DFT results

crystal & system & theory & remark & per-cell infrared absorption intensity for light polarized normal to the surface [km/mol] \\
\hline
β-Si$_{3}$N$_{4}$(0001) covered with NH$_{2}$ (6.0 nm⁻²) and NH (6.0 nm⁻²) & band of the rock of NH2 bonded to Si (the highest in wavenumber of 3 such; one mode per cell) at the reacting site after the step N-H* + Hf(NEtMe)4 → N-Hf(NEtMe)3* + HNEtMe, cell area 1.5 nm² & r2SCAN+rVV10 & not checked against measurements; the product may have lower forms & 8.1 \\